| crystal | space group | system | method | mean atomic volume [Å3/atom] |
|---|---|---|---|---|
| GeSiO4 | P-3m1 | at 6 GPa | rigid-ion Morse (force field) | 18.1 |
| monoclinic TiTa5Ru6 | P2/m | at 12 GPa | PET-OMAD-S (machine-learned potential) | 14.6 |